DFT results

At the DFT-PBEsol level, zinc-blende aluminium phosphide (space group F-43m) (+2% biaxial strain in the (001) plane, other dimensions held) shows an elastic strain energy of 9.350 meV atom⁻¹ and a mean in-plane stress σ∥ (positive = tensile) of 3.583 GPa.